compound; space group; system; theory; remark; result; measured
AlZnCu₂(110) surface; Pmm2; -; DFT-r2SCAN; -; work function 4.62 eV; -
ZnMn₈Zr₃; P3m1; -; DFT-r2SCAN; -; "density 6.75 g/cm³; energy above competing phases 62 meV/atom; cohesive energy 3.79 eV/atom; states at Fermi level 0.72 per eV per atom"; -
Li2Ga2GeS6; Fdd2; -; DD-r²SCANH with spin-orbit coupling; -; excess of the least direct gap over the band gap by DD-r2SCANH 0.11 eV; -
Zr₂Sb₂H(001) surface; C2/m; -; r²SCAN+rVV10; -; work function 4.09 eV; -
In₄Sc₂O₉; P3̄c1; -; DFT-HSE06; -; computed band gap 4.06 eV; -
K₃SiNO₃F₆; P6₃/mmc; -; r²SCAN+rVV10; -; computed band gap 4.05 eV; -
ordered In₀.₅GaAl₀.₅O₃; C2/m; -; r²SCAN+rVV10; -; "shear modulus 69 GPa; Young's modulus 180 GPa"; -
WTaLiO₆(022̄1) surface; R3; -; r²SCAN+rVV10; -; surface energy 1.25 J/m²; -
BeZn₂O₃(100) surface; Imm2; -; r²SCAN+rVV10; -; "semilocal electron affinity 3.86 eV; semilocal ionisation energy 6.15 eV"; -
ErAgSb2; P4/nmm; -; r²SCAN+rVV10; 4f levels left out; computed band gap 0.00 eV; -
Sc4ZrO; C2/c; (20-1) surface; r²SCAN+rVV10; -; surface energy 1.65 J/m²; -
Pd₄La₃As₄; Immm; -; DFT-r2SCAN; -; computed band gap 0.00 eV; -
Mn₄TcGe₃; P3̄1m; -; DFT-r2SCAN; -; "density 7.60 g/cm³; energy above competing phases -6 meV/atom; cohesive energy 4.06 eV/atom; states at Fermi level 0.36 per eV per atom"; -
Ir₅Ru₂(101̄1) surface; R3̄m; -; DFT-r2SCAN; -; work function 5.26 eV; -
CrO2; Pnma; -; r²SCAN+U+rVV10; -; energy of formation -2.00 eV per atom; CrO2 (P42/mnm): formation enthalpy -582 kJ/mol, or -2.01 eV/atom (298 K)
SrGa2As2; R-3m; -; DFT-HSE06; -; computed least direct gap 0.20 eV; -
RbP₃O₈(112̄2) surface; P3̄; -; DFT-r2SCAN; -; surface energy 0.48 J/m²; -
Na2AuSb; Cmcm; neutral Au vacancy; r²SCAN+rVV10; -; change of the net moment by a vacancy 0.98 μB; -
CaGeN₂; R3̄m; -; DFT-r2SCAN; -; net moment 0.00 μB per atom; -
Zn₃Pd₄Y₂(101) surface; Cmce; -; DFT-r2SCAN; -; work function 4.13 eV; -
Au₄Mg₂Sr; I4/mmm; -; DFT-r2SCAN; -; volume 20.5 Å³ per atom; -
CrRbSe₂; R3m; -; DFT-HSE06; -; computed band gap 1.67 eV; -
Nb₂Ti₃B₆; Cmmm; hydrogen interstitial defect; DFT-r2SCAN; -; "binding energy of one added H atom 0.13 eV; volume that one added H atom takes up 1.6 Å³; change of the cell's net moment with one H atom added 0.00 μB"; -
Pd₅LaP₂; Immm; -; DFT-r2SCAN; -; "density 8.99 g/cm³; energy above competing phases 38 meV/atom; cohesive energy 4.73 eV/atom; states at Fermi level 0.48 per eV per atom"; -